Calculated properties

Crystal & Symmetry & Case & Theory & B$_0$ [GPa] \\
\hline
Al$_5$CoNbTi$_3$ & P4mm & - & PET-OMat-S (machine-learned potential) & 123 \\
AuCo$_7$ & Fm-3m & on the lattice of Co7Cu & EAM (force field) & 223 \\
IrTa & Cmcm & - & HSE03 & 282 \\
RhNiHf$_2$ & P4/mmm & - & PET-OMat-S (machine-learned potential) & 159 \\
CdAsI & P2$_1$/m & - & rVV10 & 23 \\
Pd$_8$Pt$_4$Zr$_3$Hf & I4/mmm & - & PET-OMat-S (machine-learned potential) & 185 \\
Mo$_2$LaSiGeC & P4mm & - & PET-OMat-S (machine-learned potential) & 152 \\
WMoIn$_2$N$_6$ & R3 & - & PET-OMat-S (machine-learned potential) & 155 \\
AgCaAs & P-6m2 & - & SevenNet-l3i5 (machine-learned potential) & 48 \\
GaPd$_3$Ca$_2$ & R-3m & - & PBEsol & 99 \\
ScLu$_3$Ca$_2$O$_8$ & Cm & - & MACE-MPA-0 (machine-learned potential) & 134 \\
MoTaNb$_2$ & Fm-3m & - & SevenNet-l3i5 (machine-learned potential) & 205 \\
GdCuGe & P63/mmc & - & PET-OMat-S (machine-learned potential) & 81 \\
GaCu$_2$Pt$_2$ & R-3m & - & r2SCAN & 184 \\
RuHfSi & Pnma & - & PET-OMat-S (machine-learned potential) & 191 \\
Zn$_2$Cd$_3$Se$_3$Te$_2$ & Cm & - & PET-OMat-S (machine-learned potential) & 43 \\